Simulation summary

[DFT (r2SCAN)] Si3As4 (I-43d): D(E) averaged from about 0.4 eV below to about 0.4 eV above E_F = 0.237 states/eV per atom
[DFT (r2SCAN)] Ti8CN3 (P2/m), pressure: 9 GPa: D(E) averaged from about 0.4 eV below to about 0.4 eV above E_F = 0.472 states/eV per atom